Simulation summary

Task: estimate the rev-vdW-DF2//r2SCAN+rVV10 result for the reaction O-Ta(NMe2)4* + H → O-Ta(NMe2)3* + HNMe2 (ligand's removal by a hydrogen atom; following O-H* + Ta(NMe2)5 → O-Ta(NMe2)4* + HNMe2; the grafted Ta is bonded to one O of the surface) on α-cristobalite SiO2(101) with 4.9 single silanols per nm² (1.63 nm² cell) (remark: not checked against measurements; other bonds change too).
Answer: reverse barrier height with respect to the products in their adsorbed state 1.23 eV and energetic span δE, max(E_j − E_i) with state j after state i, desorption included 0.76 eV

Q: What does HSE06-D3(BJ)//r2SCAN+rVV10 give for the etch step F(g) → F (on its neighbour Si), with the surface's Si-Si parted (the first reaction of F• near the Si-Si back bond of (*Si)2SiCl2; once the site has reacted with 1 Cl2) on Si(111) capped by a monolayer of Cl, one on each topmost Si (surface unit cell of 1.15 nm²) (remark: this method missed its lab check on barriers; a barrierless path may exist; an adsorbed atom starts beneath the surface; another bond may react more easily; includes the strain of a crowded layer; its electronic state is in doubt; semilocal DFT tends to lower or remove radicals' barriers; the etchant has already bound at the start; the saddle covers only part of the step; the saddle may be that of another motion)?
A: The activation energy of the reverse reaction is 1.16 eV.